Simulation summary

compound, case, theory, remark, magnetic moment of the Mn solute [μB]
manganese replacing aluminum at a Σ9 (221)/[1-10] symmetrical tilt grain boundary in RuAl with the CsCl structure, solute coverage of 3.75 nm⁻², PBEsol, the solute's site lies off the boundary plane, 2.73